{"formula": "GePtO4", "sg": "Cmmm", "xc": "HSE", "calculated band-gap energy [eV]": 1.22}
{"formula": "In4GaSb5", "sg": "Imm2", "xc": "r²SCAN", "remark": "doubtful: the gap is so narrow that the bands may be crossed or inverted", "calculated band-gap energy [eV]": 0.02, "measured": "Ga0.2In0.8Sb (alloy, F-43m): band gap 0.23 eV (polycrystal, 300 K, electrical and optical)"}
{"formula": "TiOsAl2", "sg": "F-43m", "xc": "HSE", "calculated band-gap energy [eV]": 0.77}
{"formula": "BiSbSeTe2", "sg": "P2/m", "case": "+0.75% uniaxial strain along [010]", "xc": "HSE12", "calculated band-gap energy [eV]": 0.61}
{"formula": "Li2AgSn", "sg": "F-43m", "xc": "r²SCAN", "calculated band-gap energy [eV]": 0.00}
{"formula": "ordered SnSe0.6Te0.4", "sg": "C2/m", "case": "in the Pb5Se3Te2 lattice", "xc": "GGA-PBEsol", "calculated band-gap energy [eV]": 0.00}
{"formula": "InCu2W", "sg": "P4/mmm", "xc": "HSE12s+SOC", "calculated band-gap energy [eV]": 0.00}
{"formula": "hcp tin", "xc": "AM05", "calculated band-gap energy [eV]": 0.00, "measured": "Sn (α, Fd-3m): band gap 0.0 eV (0 K)"}
{"formula": "CsAgI2", "sg": "P4/nmm", "case": "on the lattice of CsAgBr2", "xc": "DSH+SOC", "calculated band-gap energy [eV]": 3.08}
{"formula": "Al2BAs3", "sg": "I-4m2", "case": "under biaxial strain of -0.75% in the (001) plane", "xc": "DSH", "calculated band-gap energy [eV]": 1.61}
{"formula": "Li2Pt3", "sg": "P-3m1", "xc": "r2SCAN+SOC", "calculated band-gap energy [eV]": 0.00}
{"formula": "Zn3MgSe2Te2", "sg": "P3m1", "xc": "HSE", "calculated band-gap energy [eV]": 1.68}